First-principles data

Compound  Space group  Functional  Result
Cu2CdGeSe2S2  C2, monoclinic  DFT (r2SCAN)  largest shear thickness coupling k2 0.7 %; largest clamped film e31f 0.20 C/m²; largest harvesting figure 0.3 GPa
K2ZnSiSe4  Fddd  r2SCAN+rVV10  highest phonon frequency 456 cm-1; highest longitudinal phonon frequency at gamma 456 cm-1; mean phonon frequency 153 cm-1; Debye temperature of the mean phonon frequency 293 K; widest phonon gap 176 cm-1; zero point energy 28.4 meV/atom